{"compound": "product complex of the gas-phase protolysis Cu(P(CH3)3)(acac) + HCl → Cu(P(CH3)3)Cl + Hacac", "system": "singlet; Hacac: acetylacetone (enol), acac: acetylacetonate", "method": "ωB97X-D3(BJ)", "interatomic distance R(Cu-O) for the bond cleaved during the reaction [angstrom]": 3.76, "Mayer bond order of the reaction's scissile Cu–O bond": 0.00, "interatomic distance R(H-Cl) for the bond cleaved during the reaction [angstrom]": 5.37, "Mayer bond order of the reaction's scissile H–Cl bond": 0.00, "separation of the copper and chlorine atoms between which the reaction forms a bond [angstrom]": 2.14, "MBO(Cu–Cl) for the bond formed during the reaction": 0.88}